Computed values

## SrMg3In2 in C2/m
r2SCAN results
electrons per atom (filled shells, In 5s): 1.6
band centre from the Fermi level (filled shells, In 5s): -5.53 eV
electrons per atom (filled shells, In 5p): 3.5
band centre from the Fermi level (filled shells, In 5p): -1.72 eV

## SnZn5La12 in Immm, No. 71
r2SCAN results
electrons per atom (filled shells, Sn 5s): 1.4
band centre from the Fermi level (filled shells, Sn 5s): -7.08 eV
electrons per atom (filled shells, Sn 5p): 3.0
band centre from the Fermi level (filled shells, Sn 5p): -1.78 eV

## AlAsO4 in P3121, No. 152
r2SCAN results
electrons per atom (filled shells, Al 3p): 0.7
band centre from the valence band top (filled shells, Al 3p): -3.34 eV
electrons per atom (filled shells, As 4s): 0.5
band centre from the valence band top (filled shells, As 4s): -8.45 eV
electrons per atom (filled shells, As 4p): 1.2
band centre from the valence band top (filled shells, As 4p): -4.59 eV

## C12H14N4NiO6 in P-1, No. 2
r2SCAN+rVV10 results
electrons per atom (filled shells, N 2p): 3.4
band centre from the valence band top (filled shells, N 2p): -4.80 eV
electrons per atom (filled shells, H 1s): 0.6
band centre from the valence band top (filled shells, H 1s): -6.33 eV

## Cu3V2Sb4 in P63/mmc, No. 194
r2SCAN results
electrons per atom (filled shells, V 3d): 4.2
band centre from the Fermi level (filled shells, V 3d): -1.95 eV
electrons per atom (filled shells, Cu 3d): 9.8
band centre from the Fermi level (filled shells, Cu 3d): -3.38 eV
electrons per atom (filled shells, Sb 5s): 1.7
band centre from the Fermi level (filled shells, Sb 5s): -10.02 eV

## CuCdSe2O6 in P21/c, No. 14
r2SCAN+U results
electrons per atom (filled shells, Cu 3d): 9.2
band centre from the valence band top (filled shells, Cu 3d): -3.19 eV
electrons per atom (filled shells, Cd 4d): 9.9
band centre from the valence band top (filled shells, Cd 4d): -6.48 eV
electrons per atom (filled shells, Se 4p): 2.1
band centre from the valence band top (filled shells, Se 4p): -4.78 eV

## Ni16Zr3Pr5As12 in P-62m, No. 189
r2SCAN results
electrons per atom (filled shells, As 4s): 1.5
band centre from the Fermi level (filled shells, As 4s): -12.19 eV
electrons per atom (filled shells, As 4p): 3.8
band centre from the Fermi level (filled shells, As 4p): -4.49 eV

## ZrCr2Ba3O9 in C2, No. 5
r2SCAN+U results
electrons per atom (filled shells, O 2p): 5.1
band centre from the valence band top (filled shells, O 2p): -2.45 eV

## scheelite-type VEuO4
r2SCAN results
electrons per atom (filled shells, O 2p): 4.8
band centre from the valence band top (filled shells, O 2p): -2.28 eV

## C15H17FN2O5 in P21, No. 4
r2SCAN+rVV10 results
electrons per atom (filled shells, N 2p): 2.5
band centre from the valence band top (filled shells, N 2p): -5.69 eV
electrons per atom (filled shells, F 2p): 5.2
band centre from the valence band top (filled shells, F 2p): -5.86 eV

## PaAc2Rb3Te6 in C2/m, No. 12
r2SCAN+rVV10 results
electrons per atom (filled shells, Rb 4p): 6.0
band centre from the Fermi level (filled shells, Rb 4p): -12.77 eV
electrons per atom (filled shells, Ac 6d): 1.9
electrons per atom (filled shells, Ac 5f): 0.4
band centre from the Fermi level (filled shells, Ac 5f): -3.86 eV
electrons per atom (filled shells, Pa 6d): 2.1

## C18H6Mn3O12 in P21/c, No. 14
r2SCAN+rVV10 results
electrons per atom (filled shells, Mn 3d): 5.2
band centre from the valence band top (filled shells, Mn 3d): -2.35 eV
electrons per atom (filled shells, H 1s): 0.7
band centre from the valence band top (filled shells, H 1s): -6.89 eV
electrons per atom (filled shells, C 2p): 2.3
band centre from the valence band top (filled shells, C 2p): -6.29 eV

## Hf3TaC4 in Cmmm
r2SCAN results
electrons per atom (filled shells, Hf 5d): 2.8
electrons per atom (filled shells, Ta 5d): 3.5
electrons per atom (filled shells, C 2p): 3.4
band centre from the Fermi level (filled shells, C 2p): -3.69 eV

## Ga5AgS8 in P-42m, No. 111
r2SCAN results
electrons per atom (filled shells, Ag 4d): 9.8
band centre from the valence band top (filled shells, Ag 4d): -2.87 eV
electrons per atom (filled shells, Ga 4s): 1.0
band centre from the valence band top (filled shells, Ga 4s): -8.21 eV
electrons per atom (filled shells, Ga 4p): 1.7
electrons per atom (filled shells, S 3p): 4.6

## C17H17NO3 in P21/m
r2SCAN+rVV10 results
electrons per atom (filled shells, C 2p): 2.8
band centre from the valence band top (filled shells, C 2p): -4.57 eV
electrons per atom (filled shells, H 1s): 0.7
band centre from the valence band top (filled shells, H 1s): -4.73 eV
electrons per atom (filled shells, O 2p): 4.3
band centre from the valence band top (filled shells, O 2p): -4.28 eV

## AuSr3Ge3 in C2/m, No. 12
r2SCAN results
electrons per atom (filled shells, Au 5d): 9.7
band centre from the Fermi level (filled shells, Au 5d): -4.78 eV
electrons per atom (filled shells, Ge 4s): 1.6
band centre from the Fermi level (filled shells, Ge 4s): -8.26 eV
electrons per atom (filled shells, Ge 4p): 3.6
band centre from the Fermi level (filled shells, Ge 4p): -2.09 eV

## AlGaIr2Co2Hf2 in P-4m2, No. 115
r2SCAN results
electrons per atom (filled shells, Ga 4s): 1.1
band centre from the Fermi level (filled shells, Ga 4s): -7.69 eV
electrons per atom (filled shells, Ga 4p): 2.5
band centre from the Fermi level (filled shells, Ga 4p): -3.86 eV
electrons per atom (filled shells, Al 3p): 2.4
band centre from the Fermi level (filled shells, Al 3p): -3.79 eV

## Ag2Mg6Y in P4/mmm, No. 123
r2SCAN results
electrons per atom (filled shells, Y 4d): 2.2
band centre from the Fermi level (filled shells, Y 4d): -1.57 eV
electrons per atom (filled shells, Ag 4d): 9.8
band centre from the Fermi level (filled shells, Ag 4d): -5.32 eV

## L11 PtPd
r2SCAN results
electrons per atom (filled shells, Pd 4d): 9.2
band centre from the Fermi level (filled shells, Pd 4d): -2.62 eV
electrons per atom (filled shells, Pt 5d): 8.9
band centre from the Fermi level (filled shells, Pt 5d): -3.27 eV

## palladosilicide (Pd2Si)
r2SCAN results
electrons per atom (filled shells, Pd 4d): 9.3
band centre from the Fermi level (filled shells, Pd 4d): -3.67 eV
electrons per atom (filled shells, Si 3p): 2.7
band centre from the Fermi level (filled shells, Si 3p): -4.41 eV

## HgRu2Y3 in P4/mmm, No. 123
r2SCAN results
electrons per atom (filled shells, Y 4d): 2.1
band centre from the Fermi level (filled shells, Y 4d): -1.87 eV
electrons per atom (filled shells, Ru 4d): 7.5
band centre from the Fermi level (filled shells, Ru 4d): -1.64 eV
electrons per atom (filled shells, Hg 5d): 9.9
band centre from the Fermi level (filled shells, Hg 5d): -7.85 eV

## LiBiSnCl6 in P-31c
r2SCAN+rVV10 results
electrons per atom (filled shells, Cl 3p): 5.5
band centre from the valence band top (filled shells, Cl 3p): -2.70 eV

## CsLaCuF6 in Imma
r2SCAN+U results
electrons per atom (filled shells, Cu 3d): 9.1
band centre from the valence band top (filled shells, Cu 3d): -2.61 eV
electrons per atom (filled shells, F 2p): 5.6
band centre from the valence band top (filled shells, F 2p): -2.62 eV

## BiAgTl2Br6 in P21/c, No. 14
r2SCAN+rVV10 results
electrons per atom (filled shells, Tl 6s): 2.0
band centre from the valence band top (filled shells, Tl 6s): -3.81 eV
electrons per atom (filled shells, Tl 6p): 0.8
electrons per atom (filled shells, Ag 4d): 9.9
band centre from the valence band top (filled shells, Ag 4d): -2.45 eV
electrons per atom (filled shells, Bi 6s): 2.0